DFT results

DFT (PBEsol) predicts that Al$_{6}$PAs$_{5}$ (P$\bar{4}$m2) (at p = 3 GPa) has a volume of 22 Å³ per atom.

PBEsol+DMFT predicts that CaFe$_{2}$Si$_{2}$ (I4/mmm) (+2% axial strain in the [100] direction) has a largest lasting moment of a d shell in the paramagnet of 1.178 μB, a largest instantaneous moment of a d shell of 2.024 μB and a mass enhancement of the quasiparticles of 2.605.

DFT (PBEsol) predicts that HfW (Fd$\bar{3}$m) has a volume of 18 Å³ per atom.

DFT (PBEsol) gives TlScF$_{6}$ (R$\bar{3}$) (at p = 10 GPa) (remark: without LO-TO splitting) a highest zone-center phonon of 590 cm⁻¹.